First-principles data

| compound | symmetry | case | method | remark | result |
|---|---|---|---|---|---|
| hydroxylated monoclinic ZrO<sub>2</sub>(001) surface (7.5 bridging OH/nm²) | - | surface O atom (bonded to 2 Zr; accepting an H bond from O; 0.3 Å below the surface's top heavy atom; one of 4 alike) | PBEsol ΔSCF on r²SCAN+rVV10 geometries | its lab check passed, but had no case like this | O 1s BE (vs. E<sub>vac</sub>, one-point calibration to experiment) 534.71 eV; oxygen 1s core-electron binding energy shift (ΔCEBE) from the same level in the substrate -0.42 eV |
| elemental silicon (Si) | Fd-3m | (100) cleavage with Ge replacing Si atoms at the fracture plane, Ge coverage 1.69 atoms nm⁻² or 1 per 4 primitive 1×1 cells, no net cell charge, cleavage through a 1.36 Å interlayer gap, Ge on the relaxed free surface after separation | r2SCAN meta-GGA | - | Ge Bader charge -0.02 e; shortest Ge-Si interatomic distance 2.453 Å; z(Ge) − z(topmost host atom) 0.20 Å |